- otherwise clean Si(001)-2×1, reaction I* + H* → HI(g) (recombinative desorption) at neighbouring atoms of two dimers in one row (Si-I and Si-H), 2.36 nm² cell: rev-vdW-DF2//r2SCAN+rVV10 (remark: r2SCAN+rVV10 missed its lab check on barriers; a bare dimer is flat rather than buckled in some state; no saddle was found; the reference surface relaxed to a lower form) activation energy 2.44 eV
- methylated amorphous SiO2 with 2.8 Si-CH3/nm² and 1.4 OH/nm² (model of SiOCH), reaction OctPO3H2 → C8H18O3P* + H* (by O-H scission, opening one of the surface's Si-O bonds; OctPO3H2 = octylphosphonic acid), 2.90 nm² supercell: optB88-vdW//r2SCAN+rVV10 (remark: r2SCAN+rVV10 missed its lab check on barriers; one patch of a glass that a learned potential made; the slab may have a lower form) activation barrier from the adsorbed state 1.44 eV, transition-state energy relative to the separated reactants -0.30 eV
- amorphous Si3N4 with 4.3×10¹⁴ cm⁻² NH2 and 4.3×10¹⁴ cm⁻² NH, reaction N-H* + SiMe3(NEt2) → N-SiMe3* + HNEt2 (SiMe3(NEt2) = (diethylamino)trimethylsilane), 1.16 nm² supercell: ωB97M-V//r2SCAN+rVV10 (remark: r2SCAN+rVV10 missed its lab check on barriers; its edge-sharing tetrahedra may be unusually reactive; one patch of a glass that a learned potential made; the slab has a lower form) activation barrier from the adsorbed state 1.54 eV, transition-state energy relative to the separated reactants 0.63 eV
- Si(001)-(2×1)-Cl surface, reaction AsH3(g) + Cl* → AsH2* + HCl(g) (exchange with a surface group; the two bonds swap partners) at a surface Ge atom next to Ge, 2.36 nm² surface cell: rev-vdW-DF2//r2SCAN+rVV10 (remark: not checked against measurements) activation energy from the adsorbed state 0.79 eV, transition-state energy relative to the separated reactants 0.67 eV, ΔE‡_rev (adsorbed products) 0.51 eV